LaAuGa3 (I-4m2) was studied in r²SCAN, where its La 5d orbital occupancy per atom equals 2.1, its lanthanum 5d band centre (filled states only, Fermi level at zero) equals -2.45 eV, its La 4f orbital occupancy per atom equals 0.2, its lanthanum 4f band centre (filled states only, Fermi level at zero) equals -1.75 eV, its Au 5d orbital occupancy per atom equals 9.5 and its gold 5d band centre (filled states only, Fermi level at zero) equals -5.13 eV.

Within r²SCAN, SrIrF6·2H2O (P21/c) is found to have a hole effective mass along a of 6.5 m_e and a hole effective mass along the b axis of 13 m_e.

Sc5MgZn4 (P4/mmm) was studied in r²SCAN, where its hyperbolic window width equals 0.00 eV and its average interband ε₂ between 800 and 2500 nm equals 22.

ordered InAs0.75P0.25 (P-43m, no. 215) was studied in r²SCAN+rVV10, where its absolute value of eQV_zz/h at the arsenic nucleus equals 9.91 MHz, its frequency of the uppermost As NQR line equals 4.95 MHz and its V_zz(P) equals 0.00 ×10²¹ V/m².

Ce4NpO10 (I4/mmm, no. 139) was studied in r²SCAN, where its electron band mass equals 21.00 m_e.

Within r²SCAN, V3Rh4Pt (Pmma) is found to have an average Bader charge of V of 1.12 e, an average Bader charge of Rh of -0.65 e and an average Bader charge of Pt of -0.73 e.

Within r²SCAN+rVV10, NaBaNbSe4 (P21/m, no. 11) is found to have a calculated E_g^dir of 1.77 eV.

Sr2RhZn (Amm2, no. 38) was studied in r²SCAN, where its average volume per atom equals 28 Å³/atom.

Within r²SCAN+rVV10, C6H8AgN3O2 (P21, no. 4) is found to have an Ag 4d orbital occupancy per atom of 9.8, an occupied Ag 4d band centre relative to the VBM of -2.09 eV, a C 2p orbital occupancy per atom of 2.6, an occupied C 2p band centre relative to the VBM of -5.39 eV, an O 2p orbital occupancy per atom of 4.8 and an occupied O 2p band centre relative to the VBM of -2.90 eV.

Within r²SCAN, MnNiRhPt (Pmmm, no. 47) is found to have a volume scaling exponent of the magnetic moment of 0.81 and a K of 200 GPa.

InSb4F13 (I-4) was studied in r²SCAN, where its nearest-neighbour Sb–F distance equals 1.95 Å and its nearest-neighbour In–F distance equals 2.74 Å.

Within r²SCAN, La2Pt2Ge (Immm) is found to have a DOS at E_F of 0.29 per eV per atom.

Within r²SCAN, Cu5Sb (Cmmm, no. 65) is found to have an unscreened Drude plasma energy of 7.41 eV, a lowest principal unscreened plasma frequency of 7.12 eV, a lowest-energy plasmon of 15.87 eV, a quasi-static Q_LSPR (−ε_1/ε_2) at 633 nm of 0.60, a solar absorptivity of the opaque material of 29 % and a visible light transmittance of a 10 nm film of 29 %.

RbV2WO8 (C2/m, no. 12) was studied in r²SCAN+U, where its 3d-projected local density of states at the Fermi level per eV per vanadium atom equals 0.16, its 5d-projected local density of states at the Fermi level per eV per tungsten atom equals 0.35 and its 2p-projected local density of states at the Fermi level per eV per oxygen atom equals 0.028.

Zr3InB (Pm-3m, no. 221) was studied in r²SCAN, where its L* value equals 77, its CIE 1976 a* coordinate equals -1, its b* equals -10 and its C* (CIELAB color) equals 10.

Within r²SCAN, Nb4BC2 (Cmcm, no. 63) is found to have an average volume per atom of 13 Å³/atom.